First-principles data

compound & system & theory & remark & harm. freq. [cm⁻¹] & harmonic vibrational frequency upon H-to-D isotopic substitution [cm⁻¹] \\
\hline
amorphous SiO2 with 2.1 OSiMe3 and 2.1 OH per nm² & band of the antisymmetric Si-O stretch of OH bonded to Si (one mode per cell), 1.5 nm² cell & r2SCAN+rVV10 & such values missed their lab check in r2SCAN+rVV10; one small patch, and a learned potential made the glass & 1054 & 1019 \\